According to r²SCAN, tetragonal Zr₂Ru₅SiB₂ (P4/mbm) has a formation energy of -0.8 eV/atom.
According to r²SCAN+rVV10, Pnma LaYO3(001) on P-62m SrAs(10-10) has a work of separation of 1.19 J/m², a shortest distance across of 2.34 Å and an interface dipole of 0.271 eV.